Calculated properties

Compound	Space group	Functional	Remark	Energy of mixing ΔE_mix (reference states: SnGe3STe3 and SnGe3SSe3, both in space group Pm) [meV per atom]
SnGe3STeSe2	Pm, No. 6	LDA	doubtful: it includes the strain energy of another functional's geometry	-6.577